Computed values

HSE06 hybrid DFT predicts that a Ge dangling bond (backed by two Si and one Ge) with B in place of the Ge near the interface of SiO2 on relaxed Si0.25Ge0.75(001) (1.4 Å from interface 1 on the Si0.25Ge0.75 side) (remark: one site in one model; this method missed its lab check) has a transition level above valence band of Si0.25Ge0.75 (0/-1) of 0.69 eV.